First-principles data

## bismuth atom replacing chlorine in a free-standing BiOCl monolayer
r2SCAN+rVV10 + SOC results
remark: such values missed their lab check
(0/-) CTL above the VBM: 1.95 eV
(0/-) CTL below the CBM: 0.90 eV
vacuum-referenced (0/-1) charge transition level: -5.79 eV
(-/2-) CTL above the VBM: 2.32 eV
(-/2-) CTL below the CBM: 0.53 eV
vacuum-referenced (-1/-2) charge transition level: -5.42 eV

## rutile SnO2, Rh_{Sn}
DD-RSH-CAM results
remark: not converged with the cell's size; less sure for a partly filled d or f shell; the carriers may be the host's own; a charge may not be stable; the host's gap may be too wide
(2+/+) CTL above the VBM: 1.18 eV
(2+/+) CTL below the CBM: 2.96 eV

## wurtzite AlN [P63mc], P_{Al}, minimum-energy configuration at every charge state
HSE06 hybrid DFT results
remark: not checked against measurements
(0/2-) CTL above the VBM: 4.71 eV
pressure coefficient of the (0/-2) charge transition level with respect to the valence band edge: 24 meV/GPa
pressure coefficient of the (0/-2) transition level relative to the conduction band, as depth below the CBM: 19 meV/GPa

## ferroelectric orthorhombic HfO2, (Si_{Hf}–Mg_{Hf}) defect complex, minimum-energy configuration at every charge state
HSE06 hybrid DFT results
remark: its two charges lie on unlike sites or axes; not checked against measurements
(2-/3-) CTL above the VBM: 5.16 eV
pressure coefficient of the (-2/-3) charge transition level with respect to the valence band edge: 54 meV/GPa
pressure coefficient of the (-2/-3) transition level relative to the conduction band, as depth below the CBM: -45 meV/GPa

## zinc-blende AlP [F-43m], Ru on Al's site
DD-RSH-CAM results
remark: less sure for a partly filled d or f shell
(+/0) CTL above the VBM: 1.19 eV
(+/0) CTL below the CBM: 1.30 eV
(0/-) CTL above the VBM: 1.86 eV
(0/-) CTL below the CBM: 0.63 eV

## zinc-blende AlAs, B_{i}
r2SCAN with HSE06 band edges results
remark: a lower state may be missing; the guest may have taken a host atom's site; an unsure finite-size correction
(3+/+) CTL above the VBM: 0.41 eV
(3+/+) CTL below the CBM: 1.68 eV

## tetragonal PbTiO3 [P4mm], interstitial Cr
DD-RSH-CAM results
remark: a lower state may be missing; less sure for a partly filled d or f shell; an unsure finite-size correction; this method missed its lab check
(6+/3+) CTL above the VBM: 0.33 eV
(6+/3+) CTL below the CBM: 3.55 eV

## hexagonal La2O3, (V_{La}–N_{O}) defect complex, minimum-energy configuration at every charge state
r2SCAN meta-GGA results
remark: not checked against measurements
(2+/+) CTL above the VBM: 1.59 eV
pressure coefficient of the (+2/+1) charge transition level with respect to the valence band edge: -28 meV/GPa
pressure coefficient of the (+2/+1) transition level relative to the conduction band, as depth below the CBM: 30 meV/GPa

## 2H-WSe2, As_{i}
HSE06 hybrid DFT results
remark: a lower state may be missing; may be too deep; this method missed its lab check
(0/-) CTL above the VBM: 0.50 eV
(0/-) CTL below the CBM: 1.02 eV

## In3AlAs4 [P-43m], Mg_{Al}, atomically ordered alloy
r2SCAN+rVV10 with HSE06 band edges + a hydrogenic model with r2SCAN's band mass results
remark: spin-orbit coupling matters here, and is left out; this method missed its lab check
(0/-) CTL above the VBM: 0.04 eV
(0/-) CTL below the CBM: 0.99 eV

## adsorbed F atom (F_ad) on free-standing monolayer 1T-SnSe2
r2SCAN+rVV10 + SOC results
remark: the same atoms are lower as another defect; such values missed their lab check
(0/-) CTL above the VBM: 0.77 eV
(0/-) CTL below the CBM: 0.31 eV
vacuum-referenced (0/-1) charge transition level: -5.52 eV

## oxygen interstitial (O_i) in a-In-Ga-Zn-O with In:Ga:Zn = 2:3:1, site with a peroxide configuration at q = 0, O–Ga and O–In bonds of 1.89 and 2.37 Å on one O and 1.94 and 2.20 Å on the other, respectively
HSE06 hybrid DFT results
remark: a learned potential made the glass; not checked against measurements, and a related check on crystals missed; one site in one model
(0/2-) CTL above the VBM: 1.66 eV